{"formula": "hydroxylated monoclinic HfO2 (001) facet with 7.6 μ-OH groups per nm²", "case": "surface Hf atom (bonded to 6 O, and to O of the adsorbate; 1.1 Å below the adsorbate-free surface's top heavy atom) beside reacted acetic acid (split into C2H3O2 (on Hf) and H (on O)), adsorbed at a surface density of 0.95 × 10¹⁴ per cm²", "xc": "r²SCAN ΔSCF on r²SCAN+rVV10 geometries", "remark": "its lab check passed, but had no case like this; other products may be lower; less sure for a transition metal in a compound", "XPS chemical shift of Hf 4f7/2 from the substrate component [eV]": 0.37, "initial-state Hf 4f7/2 chemical shift referenced to the substrate signal [eV]": 0.16, "final-state term of ΔE_B(Hf 4f7/2) relative to the substrate peak [eV]": 0.21}